DFT results

We ran optB88-vdW//rev-vdW-DF2 on cyclo[CH2CH2CH2CH2CH] adsorbed on Si-terminated ZrSi2(021) (axes c < a < b) (remark: the same calculation in rev-vdW-DF2 missed its lab check) and found that its formation energy relative to CH4(g) and H2(g) is 2.85 eV.
We ran rev-vdW-DF2 on Cl adatom on Mo(111) (remark: this method missed its lab check on binding energies) and found that its Gibbs free energy change on adsorption (harmonic) at 200 °C and 10 Pa is -3.45 eV, its Gibbs free energy change on adsorption (harmonic) at 300 °C and 10 Pa is -3.25 eV and its Gibbs free energy change on adsorption (harmonic) at 400 °C and 10 Pa is -3.05 eV.